DFT results

Within LDA, BaCaO₆Pd₂ (space group Amm2) is found to have a hole conductivity effective mass (directional harmonic mean) of 2.378 mₑ. GeSi₄Sn (space group Imm2) was studied in r2SCAN, where its hole conductivity effective mass (directional harmonic mean) equals 0.167 mₑ. ClCs₂I₃Mg (space group Immm) was studied in r2SCAN (remark: doubtful), where its hole conductivity effective mass (directional harmonic mean) equals 4.231 mₑ. Within EV93, C₃Sn₂Zr (space group Imm2) is found to have a hole conductivity effective mass (directional harmonic mean) of 0.619 mₑ.